With DFT-r2SCAN, we obtain for a Zn atom (with a share of the trapped electrons; neighbours O at 1.94, 1.97 and 2.12 Å; nearest metal Ga at 2.47 Å; 1.73 Å from the defect) at an O vacancy holding one H (charge -1; as H on metal; the missing O was bonded to 1 In, 1 Ga and 1 Zn; nearest metals Ga at 1.5 Å, Zn at 1.7 Å, In at 2.3 Å, Zn at 3.0 Å and Zn at 3.3 Å) in amorphous InGaZnO4 with a low mass density of 5.24 g cm⁻³ (remark: such values missed their lab check; a learned potential made the glass; it may ionize in a larger cell; metals trap two of the electrons, and in HSE06 such forms are almost never as stable as charge +1) a ⁶⁷Zn NQCC (C_Q) of -18.3 MHz and a quadrupolar asymmetry of 0.80.
With transition-state theory on HSE06-D3(BJ)//r2SCAN+rVV10, we obtain for the reaction O-H* + InMe3 → O-InMe2* + CH4 (first ligand exchange) on non-crystalline HfO2 bearing 6.7 surface OH groups per nm² (periodic cell with a 1.19 nm² cross section) (remark: r2SCAN+rVV10 missed its lab check on barriers; one patch of a glass that a learned potential made) a log10 of the rate constant (s⁻¹) for reaction from the adsorbed state at 100 °C of 7.3, a log10 of the rate constant (s⁻¹) for reaction from the adsorbed state at 200 °C of 8.4, a log10 of the rate constant (s⁻¹) for reaction from the adsorbed state at 300 °C of 9.2 and a log10 of the rate constant (s⁻¹) for reaction from the adsorbed state at 400 °C of 9.7.
Calculations on Ru migration along the Σ9 (114)[1-10] symmetric tilt GB of bcc Mo with RPBE (remark: the same calculation in r2SCAN missed its lab check) yield an E(substitutional Ru) − E(most stable Ru state there) of 0.00 eV, a relative stability of the Ru_Mo–V_Mo pair (energy above the most stable Ru state there) of 1.48 eV and a relative energy of the Ru interstitial or interstitialcy, referenced to the most stable Ru state there of 0.85 eV.
Calculations on the etch step (*O)SiF3 + HF(g) + NH3(g) → *OH + NH3(g) + SiF4(g) (HF breaking the last Si-O back bond, with NH3 as the proton's relay; once the site has reacted with 2 HF) on amorphous SiO2 with 4.1 × 10¹⁴ F atoms/cm² (surface Si with pre-reaction bonds to F of 1.56, 1.57 and 1.57 Å and to O of 1.60 Å, of which the 1.60 Å one breaks, lateral cell area 1.45 nm²) with HSE06-D3(BJ)//r2SCAN+rVV10 with a ωB97M-V cluster correction (remark: not checked against measurements; one patch of a glass that a learned potential made; one site of one small amorphous model; the surface is metastable, as it has a lower form) yield a net energy change from isolated reactants to isolated products of 0.00 eV, a reaction energy ΔEr (free reactants to adsorbed products, desorption excluded) of -0.72 eV and a product desorption energy (total for both gas molecules) of 0.73 eV.
Calculations on an O atom (of a hydroxyl; neighbours Zn at 2.09 Å (which has 3 O), In at 2.33 Å (6 O), In at 2.35 Å (6 O); H at 0.982 Å; 0.98 Å from the defect) at interstitial H (charge -1; as a hydroxyl; nearest metals Zn at 2.4 Å, Zn at 2.6 Å, In at 2.7 Å, In at 2.8 Å and In at 2.8 Å) in amorphous indium-zinc oxide (2:1 In:Zn) with r2SCAN ΔSCF (remark: a learned potential made the glass; it may ionize in a larger cell; metals trap two of the electrons, and in HSE06 such forms are almost never as stable as charge +1; without the cell's charged background, about 0.2 eV higher per unit of positive charge) yield an EB(O 1s) − ⟨EB(O 1s, defect-free film)⟩ of 1.54 eV.
With DFT-HSE06, we obtain for B on Si's site next to C on N's site in Si2N2O in Cmc21 (in its lowest form at each charge) (remark: the pair may not be bound; its two charges lie on unlike sites or axes; not checked against measurements) a (-1/-2) defect level above the top of the valence band of 4.08 eV, a pressure coefficient of ε(-1/-2) − EV of 20 meV/GPa and a ∂(E_CBM − ε(-1/-2))/∂P of 38 meV/GPa.
With DFT-r2SCAN, we obtain for a pair made of O on the P site and Cd on the Ga site in gallium phosphide (net charge -2 e) (remark: such values missed their lab check, which had only other elements; one k-point can split like atoms by about 0.3 eV) a P 2p core-electron binding energy shift ΔCEBE referenced to defect-free bulk (initial-state model, mean of 2 atoms at a distance of 4.3 Å from the defect centre) of -0.81 eV, a P 2p core-electron binding energy shift ΔCEBE referenced to defect-free bulk (initial-state model, mean of 2 atoms at a distance of 4.4 Å from the defect centre) of -0.47 eV, an initial-state Ga 2p core-level binding energy shift relative to the pristine crystal for an atom 4.4 Å from the defect center of -0.47 eV and a Ga 2p core-electron binding energy shift ΔCEBE referenced to defect-free bulk (initial-state model, mean of 2 atoms at a distance of 4.5 Å from the defect centre) of -0.73 eV.
Calculations on an O atom (bonded to 4 Zn; 3.72 Å from the defect) at an O vacancy (charge +2; the missing O was bonded to 1 Ga and 3 Zn; nearest metals Zn at 1.8 Å, Zn at 2.1 Å, Zn at 2.3 Å, Ga at 2.5 Å and Zn at 3.2 Å) in amorphous gallium-zinc oxide (1:5 Ga:Zn) with LAK on r2SCAN geometries (remark: such values missed their lab check; a learned potential made the glass) yield an oxygen-17 quadrupolar coupling C_Q of 2.12 MHz.
Calculations on the etch step (*Si)2(*SiH)Si• + Br2(g) → (*Si)2(*SiH)SiBr + Br(g) (the dangling bond taking Br from Br2) on Si(100)(2×1) with two H atoms per dimer (one on each Si) (periodic slab with a lateral area of 1.18 nm²) with RPBE//r2SCAN+rVV10 (remark: not checked against measurements; without the halogen atom's spin-orbit coupling) yield a net energy change from isolated reactants to isolated products of -1.14 eV and a reaction energy ΔEr (free reactants to adsorbed products, desorption excluded) of -1.38 eV.
Calculations on an O atom (bonded to 2 In and 1 Ga; 2.64 Å from the defect) at an O vacancy holding two H (charge +2; as one H on metal and a hydroxyl; the missing O was bonded to 3 In and 1 Ga; nearest metals Ga at 2.0 Å, In at 2.1 Å, In at 2.2 Å, In at 2.4 Å and In at 3.6 Å) in amorphous indium-gallium oxide (3:1 In:Ga) with DFT-r2SCAN (remark: such values missed their lab check; a learned potential made the glass) yield an oxygen-17 quadrupolar coupling C_Q of 5.24 MHz and a quadrupolar asymmetry of 0.83.
With RPBE//rev-vdW-DF2, we obtain for the reaction Rh(C2H4)2(Cp)* + H* → Rh(C2H4)2* + CpH* on Rh(211) precovered with 11.2 H per nm² (simulation cell of 1.78 nm² in the surface plane) (remark: an adsorbate's ring lies on the surface, and has nearly left its metal; an adsorbed state may be short-lived; only an estimate, as no saddle converged) an activation barrier with respect to the separately adsorbed reactants of 0.55 eV.
With LAK with a full core hole on r2SCAN geometries, we obtain for an O atom (neighbours Ga at 1.82 Å (which has 4 O), Ga at 1.93 Å (5 O), Ga at 1.95 Å (5 O)) in Ga2O3 (amorphous) (quenched sample no. 8, free of defects, convolved with a 1 eV broadening function, energies calibrated on the observed peak of ZnO) (remark: such values missed their lab check; a learned potential made the glass) an O K-edge absorption onset at a cross section of 0.25 Mb of 532.46 eV, an O K-edge XAS centroid (528–548 eV) of 538.98 eV, an energy of the 1st of 4 peaks in the oxygen K-edge X-ray absorption spectrum of 535.5 eV, an O K-edge absorption peak energy (2nd of 4 peaks) of 539.4 eV, an oxygen K-edge NEXAFS peak position (3rd peak out of 4) of 542.7 eV and an energy position of peak 4 of 4 in the O K-edge X-ray absorption near-edge structure of 546.3 eV.
Calculations on a pair made of Y on the Zr site and Cl on the O site in monoclinic zirconia in P2_1/c, no. 14 (q = 0, 3-fold coordinated O site, host O–Zr bond lengths 2.05–2.16 Å) with DFT-r2SCAN (remark: such values missed their lab check) yield an O 1s core-electron binding energy shift ΔCEBE referenced to defect-free bulk (initial-state model, mean of 2 atoms at a distance of 2.2 Å from the defect centre) of -0.19 eV, an initial-state O 1s core-level binding energy shift relative to the pristine crystal for an atom 2.3 Å from the defect center of -0.15 eV, an initial-state O 1s core-level binding energy shift relative to the pristine crystal for an atom 2.6 Å from the defect center of -0.30 eV, an initial-state O 1s core-level binding energy shift relative to the pristine crystal for an atom 3.0 Å from the defect center of -0.09 eV, an initial-state O 1s core-level binding energy shift relative to the pristine crystal for an atom 3.3 Å from the defect center of -0.16 eV and an initial-state O 1s core-level binding energy shift relative to the pristine crystal for an atom 3.4 Å from the defect center of -0.24 eV.
With r2SCAN ΔSCF on r2SCAN+rVV10 geometries, we obtain for a surface O atom (bonded to H and Zn; accepting an H bond from N; 0.7 Å above the adsorbate-free surface's top heavy atom) beside the adsorbed product of the step OH* + N2H4 → NHNH2* + H2O on hydroxylated (0001) surface of wurtzite ZnO with 5.6 bridging OH groups per nm² (at a coverage of 0.92/nm²) (remark: the slab has an unscreened polarization field; the slab's own field lowers the top's lines by roughly 0.2 eV against the substrate's; the product may have lower forms) an O 1s core-level binding energy (CLBE, from the surface's pre-adsorption vacuum level, aligned to one measured peak) of 533.85 eV, an EB(O 1s) − EB(substrate O 1s) of 0.58 eV and an initial-state contribution to the O 1s core-level shift relative to the substrate peak of -0.69 eV.
With ωB97X-D3(BJ), we obtain for the transition state for conversion of Rh(NH2)2F4 and NH3 into Rh(NH2)3F3 and HF by homogeneous vapor-phase protonolysis (on the quartet potential energy surface) a H···F separation in the nascent bond of 0.98 Å and a Mayer bond order of the forming H-F bond of 0.82.
Calculations on Ir(hfac)(CO)2* → Ir(CF3C(O)CC(CF3)O)(CO)2* + H* on Ir(211) at 5.5 CH3 per nm² precoverage (1.82 nm² cell, hfac: hexafluoroacetylacetonate) with r2SCAN+rVV10//rev-vdW-DF2 (remark: the same calculation in rev-vdW-DF2 missed its lab check on clean surfaces' barriers) yield an activation energy from the adsorbed reactant of 0.88 eV, an ETS relative to the gas-phase reactant of -2.51 eV and a change in transition-state energy from the clean surface, with both energies relative to the gas of 0.93 eV.
Calculations on Zr on the Mg site in magnesium oxide (charge 0, spin 1, about D4h symmetry, nucleus: Mg with 6 O at 2.10 to 2.13 Å, 3.0 Å from the atom with the most spin, mean of 8 alike) with DD-PBE0 on HSE06 geometries (remark: the isotropic part lacks core polarization) yield a ²⁵Mg Fermi contact term a_iso of 0.59 MHz and an axial component b of the ²⁵Mg hyperfine tensor (A∥ = A_iso + 2b) of -0.20 MHz.
Calculations on a host O atom near the interface of HfO2 on Si(001) (0.1 Å into the amorphous HfO2 from interface 2, the lower (001) face of Si against HfO2, total charge +1, reaction: H in a bond of the channel → H on the interface's O) with HSE06 + transition-state theory with a kT/h prefactor (remark: one path at one site in one model; an end point may not be fully relaxed; more than one step, with one saddle converged; not checked against measurements) yield a log10 of the ZPE-corrected forward rate constant in s⁻¹ at 125 °C of -4.1 and a log10 of the ZPE-corrected forward rate constant in s⁻¹ at 400 °C of 3.1.
With PBEsol (partly with r2SCAN force constants) + T-matrix and Boltzmann transport, we obtain for W on Ge's site in rutile GeO2 in P42/mnm (charge +2, no free-carrier scattering, 1e20 defects/cm³, averaged over directions) (remark: the same calculation in r2SCAN missed its lab check on dopants that give free carriers; the defect's scattering is probably a little low; rough, as a distortion around the defect is nearly unstable) a phonon thermal conductivity at 300 K with mean free paths limited to 20 nm by boundary scattering of 11.4 W/m-K, a phonon thermal conductivity at 300 K with mean free paths limited to 100 nm by boundary scattering of 18.2 W/m-K and a phonon thermal conductivity at 300 K with mean free paths limited to 1000 nm by boundary scattering of 25.7 W/m-K.
With r2SCAN+rVV10, we obtain for Fe_Hf point defect in suspended monolayer 1T-HfSe2 a most stable charge state for EF at midgap of -1 e.
With DFT-r2SCAN, we obtain for a Zn atom (bonded to 4 O; 3.55 Å from the defect) at an O vacancy holding one H (charge -1; as H on metal; the missing O was bonded to 1 In and 3 Zn; nearest metals Zn at 2.2 Å, Zn at 2.2 Å, Zn at 2.2 Å, In at 2.3 Å and Zn at 2.7 Å) in amorphous indium-zinc oxide (1:1 In:Zn) (remark: not checked against measurements; a learned potential made the glass; it may ionize in a larger cell; metals trap two of the electrons, and in HSE06 such forms are almost never as stable as charge +1; without the cell's charged background, about 0.2 eV higher per unit of positive charge; with the core hole its sign may differ) a ΔEB(Zn 1s, initial state) with respect to the pristine-film Zn average of -0.30 eV and an initial-state ΔBE(Zn 1s) vs. the same atom without the defect of 0.13 eV.
Calculations on an excess W atom in non-crystalline Si2N2O (Fermi energy at midgap) with PBEsol on r2SCAN geometries (remark: not checked against measurements; a learned potential made the glass; no lower charge was tried; the guest binds to a flaw of the glass in some cells) yield an energetically favored charge state of 0.00 e.
With DFT-r2SCAN, we obtain for an In atom (bonded to 6 O; 3.61 Å from the defect) at interstitial H (charge -1; as H on metal; nearest metals Ga at 1.8 Å, In at 1.9 Å, In at 3.0 Å, In at 3.6 Å and In at 3.7 Å) in amorphous In-Ga oxide (In:Ga = 1:1) (remark: such values missed their lab check, which had only other elements; a learned potential made the glass; usually not the lowest form at this charge; includes a lasting rearrangement of the glass) a ¹¹⁵In NMR quadrupolar coupling parameter C_Q of 242 MHz and a quadrupolar asymmetry of 0.45.
Calculations on migration of the As interstitial in rhombohedral lanthanum aluminate (path: the lowest for long-range travel, charge -1) with DFT-r2SCAN (remark: rough, as the host's stress is far from linear; depends on the cell's size; a rival form or path lies close; it may have changed its form; not checked against measurements) yield a migration barrier Em (ε_biaxial = -2%, (001) plane) of 1.481 eV, a migration barrier Em (ε_biaxial = +2%, (001) plane) of 0.812 eV and a lowest migration barrier over all orientations with uniaxial stress along [100] giving +1% strain of 1.055 eV.
With TASK on r2SCAN+rVV10 geometries, we obtain for a wurtzite Al0.67Sc0.33N(0001) capacitor with short-circuited W(110) electrodes (8 cation planes thick, ordered alloy with zigzag chains of the rarer cation, bcc W strained to fit the film, abrupt single-domain model, with 1/3 N added for each outermost cation at its top interface) (remark: not checked against measurements) a difference in electron barrier height averaged over both contacts (upward minus downward polarisation) of -0.12 eV.
With rev-vdW-DF2 on r2SCAN+rVV10 geometries, we obtain for the reaction Si-H + HCl → Si-Cl + H2 of one molecule with one Si-H bond in amorphous hydrogenated silicon-rich nitride (SiN:H) with 13 atomic percent hydrogen (simulation cell Si52N56H16) (one representative 1.48 Å bond, attacked Si coordinated by 1 H and 3 N, leaving H by 1 Si) (remark: not checked against measurements; the glass is a bond-switching model) an initial-state energy (molecule next to the bond) referenced to the free gas and the bare glass of -0.43 eV.
With DFT-r2SCAN, we obtain for N on O's site next to a vacancy of La in hexagonal La2O3 in P-3m1 (charge +4, at a 4-fold site of O, C1 symmetry, local vibrational mode: the 4th highest of 6) (remark: its lab check passed, but had no case like this) a harmonic ¹⁴N → ¹⁵N isotope shift for the defect N atom of -20.7 cm^-1.
Calculations on a Zn atom (bonded to 3 O; to 4 O without the defect; 1.59 Å from the defect) (the higher in coupling of 2 such) at an O vacancy (charge 0; the missing O was bonded to 1 In and 2 Zn; nearest metals Zn at 1.6 Å, Zn at 1.6 Å, In at 1.8 Å, In at 3.1 Å and In at 3.6 Å) in amorphous indium-zinc oxide (5:1 In:Zn) with HSE06 on r2SCAN geometries (remark: such values missed their lab check; a learned potential made the glass) yield a ⁶⁷Zn NQCC (C_Q) of 30.5 MHz.
Calculations on a Si atom (bonded to 3 O at 1.62 to 1.64 Å and 1 Si at 2.43 Å; 1.4 Å from the defect's centre; 3.6 Å into the amorphous SiO2 from the interface) at an O vacancy (charge 0; 3.4 Å into the amorphous SiO2 from the interface) in a stack of SiO2/Si(110) with r2SCAN ΔSCF on HSE06 geometries (remark: atoms' shifts narrowly missed their lab check; one small model of the interface; the frozen core made Si's shifts 12% too large in test molecules; includes this model's interface dipole) yield a ΔEB(Si 2p) referenced to the mean EB inside the Si without the defect of 3.20 eV.
Calculations on a bilayer of H-WSeTe (Se-W-Te from the bottom) in AbA AbA stacking (stacking listed bottom to top, anions in uppercase) with HSE06-D3(BJ) on r2SCAN+rVV10 geometries (remark: not checked against measurements; sensitive to the layer spacing, which this method didn't relax) yield an E − E(AbA BcB) of 167.06 meV per unit cell.
Calculations on a single Co adatom on the Cu(100) surface alloy with 25 at.% Ag in the outermost layer with transition-state theory on r2SCAN+rVV10 (remark: not checked against measurements; the added element's arrangement is assumed; the prefactor is assumed, and may be tenfold off) yield a surface exchange rate per path for the adatom at 25 °C of 1200 s⁻¹, a surface exchange rate per path for the adatom at 100 °C of 110000 s⁻¹, a surface exchange rate per path for the adatom at 250 °C of 2.1e+07 s⁻¹ and a surface exchange rate per path for the adatom at 400 °C of 3.9e+08 s⁻¹.
With DFT-r2SCAN, we obtain for a Zn atom (bonded to 4 O; 2.58 Å from the defect) at interstitial H (charge -1; as a hydroxyl; nearest metals Ga at 2.3 Å, Zn at 2.4 Å, Zn at 2.6 Å, Zn at 2.7 Å and Zn at 2.9 Å) in amorphous Ga-Zn oxide (Ga:Zn = 1:1) (remark: such values missed their lab check; a learned potential made the glass; metals trap two of the electrons) a ⁶⁷Zn NQCC (C_Q) of -17.5 MHz and a quadrupolar asymmetry of 0.70.